DFT results

TaNb3S8 (space group Imm2), at 3 GPa by r2SCAN+D3(BJ) -> lattice constant a 3.297 Å, lattice constant b 22.99 Å, lattice constant c 5.721 Å, density 5.485 g/cm³, mean distance to the nearest neighbour 2.451 Å
FeCo4Pt (space group P6/mmm), +1.5% shear strain between [0001] and [11-20] by HISS -> net magnetic moment 1.86 μB per atom
Cu₃Ni₃Sn₂ (space group Pm), +1.2% equibiaxial strain in (010) by DFT-r2SCAN -> volume 13.4 Å³ per atom
AlGa3Ge4O14 (space group P1) by HSE12s -> calculated smallest direct gap 5.329 eV
Pb₃In₄O₉ (space group R32), using the Ba₃In₄O₉ cell parameters by EV93 -> mean electron effective mass 0.78 electron masses
AgPSe (space group Pnma), -0.8% equibiaxial strain in (001) by DFT-PBEsol -> calculated band gap 0.00 eV
PAt₃ (space group R-3), +1.5% equibiaxial strain in (0001) by TASK -> mean electron effective mass 0.39 electron masses
HfZrTi6N8 (space group Fmmm) by LDA (VWN) -> calculated band gap 0.00 eV